Formula	Symmetry	System	Theory	Remark	Result
Sr2ZnAsBi	Cmc21, No. 36	Se replacing Bi (Se(Bi)), on 1 of 6 sublattice sites	r²SCAN	-	calculated maximum bandgap in the neighbourhood of the Fermi energy 0.413 eV; calculated energy separation between the highest filled and lowest empty states 0.000 eV
Mn2FeCo5B4	Cm, No. 8	neutral Mn antisite on the Co site (Mn(Co)) (site 4 of 5), cell size N_atoms = 36	PBEsol	-	average DOS within approximately ±0.4 eV of the Fermi level 0.938 states/eV per atom; spin polarization around the Fermi energy -12.87 %; net spin magnetisation per cell 27.01 μB; largest on-site spin moment 2.046 μB
KHI2	I4/mcm, No. 140	-	AM05	-	electron effective mass m* 0.31 m₀
YPdAuIn	F-43m	(110) surface, 4.8 Å film	r²SCAN	-	calculated VBM–CBM gap 0.00 eV
IrRhZn4Si2(11-20) slab	P-6m2, No. 187	d_slab = 8.1 Å	PBEsol	doubtful: the cells may differ in a second way, such as a distortion that only some of them made, so their differences needn't come from the stated change	electron work function 4.88 eV
Fe3Pt2Ni	P4/mmm, No. 123	-	vdW-DF-cx	-	magnetic moment 1.65 μB per atom
La2Pd6BSn	C2/m, No. 12	neutral Pd-site vacancy (V(Pd)), pure-element reservoirs, 30-atom supercell	PET-OMAD-S (machine-learned potential)	-	formation energy E_f 1.33 eV
Ba2LaRuO6	R-3, No. 148	Ca replacing Ba (Ca(Ba)), on 1 of 6 sublattice sites	PBEsol	not the ground state	net spin magnetisation per cell 9 μB; largest on-site spin moment 1.661 μB